Compound; System; Method; Remark; Result
the second transition state in the aqueous cleavage of the In-O bond of [In(OH)3-OSi(OH)3]⁻ (a cluster model of a silicate of In) by F⁻; "3 further explicit waters, etchant at 1 mol/L, a path on which the metal first binds the new group; at this point: 2 H transfers"; B3LYP-D4/C-PCM; continuum solvation is poor at so high a charge; "d(In–O) for the bond to the leaving group 2.473 Å; imag. freq. (abs. value) 676 cm^-1"
transition state 2 of the aqueous-phase InF2(H2O)-OIn(OH)2(H2O) + HCl reaction (In–O scission, cluster model of In2O3); "3 further explicit waters, etchant at 1 mol/L, its parts already together, a path on which the metal first binds the new group; at this point: In-O breaks"; B3LYP-D4/C-PCM; -; "d(In–O) for the bond to the leaving group 3.042 Å; imag. freq. (abs. value) 100 cm^-1"
the third transition state in the aqueous cleavage of the In-O bond of In(OH)2(H2O)-OZn(OH)(H2O)2 (a cluster model of an oxide of In, Ga, Zn or Sn, such as IGZO or ITO) by H2O2 (keeping its O-O bond); "3 further explicit waters, etchant at 1 mol/L, a path on which the metal first binds the new group; at this point: H transfer"; B3LYP-D4/C-PCM; -; "d(In–O) for the bond to the leaving group 2.328 Å; imag. freq. (abs. value) 546 cm^-1"
second transition state in the aqueous cleavage of the In-O bond of In(OH)2(H2O)-OSn(OH)3 (a cluster model of an oxide of In, Ga, Zn or Sn, such as IGZO or ITO) by HF2⁻; "3 further explicit waters, etchant at 1 mol/L, a path on which the metal first binds the new group; at this point: In-F forms"; B3LYP-D4/C-PCM; -; "d(In–O) for the bond to the leaving group 2.160 Å; imag. freq. (abs. value) 107 cm^-1; forming In–F bond distance 2.856 Å; attack angle relative to the bond to the leaving group 87 degrees"
the intermediate in the aqueous cleavage of the In-O bond of In(OH)2(H2O)-OIn(OH)2(H2O) (a cluster model of In2O3) by HCl; "3 further explicit waters, etchant at 1 mol/L, its parts already together, a path on which the metal first binds the new group; at this point: with the bond whole and a new group other than water on the metal"; B3LYP-D4/C-PCM; -; "d(In–O) for the bond to the leaving group 2.170 Å; length of the new In-Cl bond 2.483 Å; new bond–leaving group bond angle 90 degrees"
first intermediate in the aqueous cleavage of the In-O bond of In(OH)2(H2O)-OIn(OH)2(H2O) (a cluster model of In2O3) by NH2OH (by its O); "3 further explicit waters, etchant at 1 mol/L, a path on which the metal first binds the new group; at this point: with the bond whole and a new group other than water on the metal"; B3LYP-D4/C-PCM; -; d(In–O) for the bond to the leaving group 2.228 Å
second intermediate in the aqueous cleavage of the In-O bond of In(OH)2(H2O)-OSn(OH)3 (a cluster model of an oxide of In, Ga, Zn or Sn, such as IGZO or ITO) by HF2⁻; "3 further explicit waters, etchant at 1 mol/L, a path on which the metal first binds the new group; at this point: with the bond whole and a new group other than water on the metal"; B3LYP-D4/C-PCM; -; d(In–O) for the bond to the leaving group 2.259 Å
third transition state in the aqueous cleavage of the In-O bond of In(OH)2(H2O)-OIn(OH)2(H2O) (a cluster model of In2O3) by H2O2 (keeping its O-O bond); "3 further explicit waters, etchant at 1 mol/L, a path on which the metal first binds the new group; at this point: In-O breaks"; B3LYP-D4/C-PCM; -; "d(In–O) for the bond to the leaving group 2.988 Å; imag. freq. (abs. value) 88 cm^-1"
second intermediate in the aqueous cleavage of the In-O bond of In(OH)2(H2O)-OZn(OH)(H2O)2 (a cluster model of an oxide of In, Ga, Zn or Sn, such as IGZO or ITO) by oxalic acid; "3 further explicit waters, etchant at 1 mol/L, a path on which the metal first binds the new group; at this point: with the bond whole and a new group other than water on the metal"; B3LYP-D4/C-PCM; -; d(In–O) for the bond to the leaving group 2.173 Å
transition state 2 for aqueous-phase rupture of the In–O bond by F⁻ in an In(OH)F(H2O)-OIn(OH)2(H2O) cluster representing In2O3; "3 further explicit waters, etchant at 1 mol/L, a path on which the metal first binds the new group; at this point: In-O breaks"; B3LYP-D4/C-PCM; -; "d(In–O) for the bond to the leaving group 3.123 Å; imag. freq. (abs. value) 75 cm^-1"
second transition state in the aqueous cleavage of the In-O bond of In(OH)2(H2O)-OZn(OH)(H2O)2 (a cluster model of an oxide of In, Ga, Zn or Sn, such as IGZO or ITO) by HF with H3O⁺; "3 further explicit waters, etchant at 1 mol/L, its parts already together, a path on which the metal first binds the new group; at this point: 2 H transfers"; B3LYP-D4/C-PCM; -; "d(In–O) for the bond to the leaving group 2.364 Å; imag. freq. (abs. value) 824 cm^-1"